Calculations on Zr2TeSe (Pmc21) with DFT-PBEsol yield a volume per atom of 22 Å³ per atom.